the gas-phase dissociative ionization e⁻ + Ir(NMe2) → Ir + NMe2⁺ (rearranged) + 2 e⁻ by PBE0-D3(BJ)//ωB97X-D3(BJ) (remark: not checked against measurements) → thermochemical threshold energy at 0 K 8.61 eV
gas-phase dissociative electron attachment e⁻ + SiPhCl3 → SiCl3 + Ph⁻ by CCSD(T)//ωB97X-D3(BJ) (remark: not checked against measurements) → thermochemical threshold energy at 0 K 3.33 eV
the gas-phase dissociative ionization e⁻ + PH(NEt2)2 → PH(NEt2)⁺ + NEt2 + 2 e⁻ by ωB97M-V//ωB97X-D3(BJ) (remark: not checked against measurements) → thermochemical threshold energy at 0 K 9.26 eV
the gas-phase dissociative electron attachment e⁻ + InMe2(NC4H8) → InMe2⁻ + NC4H8, ligand: pyrrolidino by CCSD(T)//ωB97X-D3(BJ) (remark: not checked against measurements) → thermochemical threshold energy at 0 K 1.46 eV